Simulation summary

pristine Cu(111) compared to a-SiO2 with a surface OH density of 4.1 per nm², initial uptake of tetrakis(ethylmethylamido)hafnium after the inhibitor butylphosphonic acid (100 Pa; a full layer wherever it stays), precursor at 10 Pa by transition-state theory on r2SCAN+rVV10 (no better than guessing on published processes) (remark: this method missed its lab check on sticking probabilities; first steps on ideal surfaces, not a film's selectivity; one patch of a glass that a learned potential made; the slab has a lower form; this approach missed its lab check on selectivity; uptake on Cu(111) is rough; uptake on SiO2 is rough) → orders of magnitude by which uptake on Cu(111) is faster than on SiO2 at 150 °C -41.6, orders of magnitude by which uptake on Cu(111) is faster than on SiO2 at 250 °C -33.0, orders of magnitude by which uptake on Cu(111) is faster than on SiO2 at 350 °C -27.1